formula & space group & method & conduction-band effective mass [m₀] \\
\hline
Fr5RbH6 & C2/m & r2SCAN+rVV10 & 0.41 \\
Rb3AmO4 & P2/c, No. 13 & r²SCAN & 5.30 \\
Rb2CoVS4 & Fddd, No. 70 & r2SCAN+rVV10 & 20.00 \\
KCuP2Se5 & P21/c, No. 14 & r2SCAN+rVV10 & 1.60 \\